{"compound": "CoNi2Zn", "space_group": "I4/mmm", "system": "neutral Ni vacancy, 32-atom cell", "method": "PBEsol+DMFT", "largest long-lived d-shell local moment in the paramagnetic state [μ_B]": 1.119, "largest unscreened (instantaneous) d-shell local moment [μ_B]": 1.635}
{"compound": "Sr3Mn2FeO9", "space_group": "P3m1", "system": "neutral Sr vacancy (site 2 of 3), 45-atom cell", "method": "PBEsol+DMFT", "largest long-lived d-shell local moment in the paramagnetic state [μ_B]": 3.126, "largest unscreened (instantaneous) d-shell local moment [μ_B]": 3.352}
{"compound": "tetragonal LuCr4Al8", "space_group": "I4/mmm, No. 139", "method": "PBEsol+DMFT", "largest long-lived d-shell local moment in the paramagnetic state [μ_B]": 0.699, "largest unscreened (instantaneous) d-shell local moment [μ_B]": 2.119}
{"compound": "monoclinic AlNbO4", "space_group": "C2/m", "method": "PBEsol+DMFT", "largest long-lived d-shell local moment in the paramagnetic state [μ_B]": 0.011, "largest unscreened (instantaneous) d-shell local moment [μ_B]": 1.373}